YAH (yttrium monoaluminate) | DFT (PBEsol) (remark: doubtful) | energy difference ΔE with respect to the Pm-3m phase -21.45 meV per atom
bcc elemental antimony | PBEsol+D3(BJ) (remark: doubtful: it includes the strain energy of another functional's geometry) | energy difference ΔE with respect to the Pm-3m phase 113.5 meV per atom
CsPbI3 (caesium lead triiodide) in Amm2, No. 38 | PBE+D3(BJ) (remark: doubtful: it includes the strain energy of another functional's geometry) | energy difference ΔE with respect to the Pm-3m phase -27.85 meV per atom
InWO3 in Pm-3m, No. 221, started as R-3c | DFT (PBE) | energy difference ΔE with respect to the Pm-3m phase -1.05 meV per atom
LiNbO3 in Pna21 | SevenNet-l3i5 (machine-learned potential) | energy difference ΔE with respect to the Pm-3m phase -138.7 meV per atom
rhombohedral barium metatitanate | PW91 | energy difference ΔE with respect to the Pm-3m phase -10.30 meV per atom
cubic lead hafnium oxide in Pm-3m, No. 221, started as Pmmm | DFT-LDA | energy difference ΔE with respect to the Pm-3m phase 0.00 meV per atom
beta-Sn in I41/amd | optB88-vdW (remark: doubtful) | energy difference ΔE with respect to the Pm-3m phase -32.70 meV per atom
SrSnO3 (strontium tin oxide) in Imma, No. 74 | rigid-ion Morse (force field) | energy difference ΔE with respect to the Pm-3m phase -3.84 meV per atom
tetragonal PbTiO3 in P4mm | r2SCAN meta-GGA (remark: doubtful: it includes the strain energy of another functional's geometry) | energy difference ΔE with respect to the Pm-3m phase -20.34 meV per atom
T1-phase sodium metaniobate | LAK (remark: doubtful: it includes the strain energy of another functional's geometry) | energy difference ΔE with respect to the Pm-3m phase -36.61 meV per atom
cubic barium metastannate, started as P4mm | PW91 (remark: doubtful: it includes the strain energy of another functional's geometry) | energy difference ΔE with respect to the Pm-3m phase -0.02 meV per atom
Pd3Fe in I4/mmm, No. 139 | DFT (PBEsol) (remark: doubtful: it includes the strain energy of another functional's geometry) | energy difference ΔE with respect to the Pm-3m phase 4.58 meV per atom
PbZrO3 in P4mm | DFT (PBE) | energy difference ΔE with respect to the Pm-3m phase -38.23 meV per atom
LaFeO3 (lanthanum iron oxide) in Imma, No. 74 | MACE-MPA-0 (machine-learned potential) | energy difference ΔE with respect to the Pm-3m phase -93.11 meV per atom
RbF in F-43m | SevenNet-0 (machine-learned potential) | energy difference ΔE with respect to the Pm-3m phase -10.35 meV per atom
CaZrO3 (calcium zirconium trioxide) in R-3, No. 148 | WC (remark: doubtful: it includes the strain energy of another functional's geometry) | energy difference ΔE with respect to the Pm-3m phase -181.1 meV per atom
BiAlO3 in P4mm, No. 99 | MACE-MPA-0 (machine-learned potential) | energy difference ΔE with respect to the Pm-3m phase -90.16 meV per atom
Si (elemental silicon) in Cmcm, No. 63 | PET-OMAD-S (machine-learned potential) (remark: doubtful: it includes the strain energy of another functional's geometry) | energy difference ΔE with respect to the Pm-3m phase -8.76 meV per atom
tetragonal strontium hafnium oxide in I4/mcm, No. 140 | WC | energy difference ΔE with respect to the Pm-3m phase -30.86 meV per atom
SrNbO3 in Cmcm | AM05 (remark: doubtful: it includes the strain energy of another functional's geometry) | energy difference ΔE with respect to the Pm-3m phase 122.9 meV per atom
SrZrO3 in Amm2 | DFT (PBE) | energy difference ΔE with respect to the Pm-3m phase -2.86 meV per atom
α-tungstia in P4/nmm, No. 129 | DFT (PBEsol) (remark: doubtful: it includes the strain energy of another functional's geometry) | energy difference ΔE with respect to the Pm-3m phase -18.74 meV per atom
S in R-3m | PET-OMAD-S (machine-learned potential) (remark: doubtful: it includes the strain energy of another functional's geometry) | energy difference ΔE with respect to the Pm-3m phase 0.08 meV per atom